Calculated properties

trigonal Tc$_2$EuO$_8$ (P$\bar{3}$m1) by r2SCAN+rVV10 → interband ε2 (3 eV) 0.39, interband ε2 (5 eV) 3.6
Y8Ge3AsTe3 (R-3m) by r2SCAN+rVV10 → absorption of a small sphere in water (400 to 700 nm) 15 μm²/μm³, absorption of a small sphere in water (700 to 1350 nm) 5.9 μm²/μm³
triclinic CoCu$_3$K$_2$F$_{12}$ (P$\bar{1}$) by r2SCAN+U → site moments (Co) 3.03 μB
monoclinic SnThCs$_2$Te$_4$ (P2/m) by r2SCAN+rVV10 → volume 41 Å³/atom